Formula & Space group & Method & Remark & Magnetic moment per atom [μB/atom] \\
\hline
ReSc3Te2Zr3 & P-62m, #189 & r²SCAN & the magnetic order is undecided & 0.08 \\
HfTi2B4 & P-4m2 & r²SCAN & - & 0.00 \\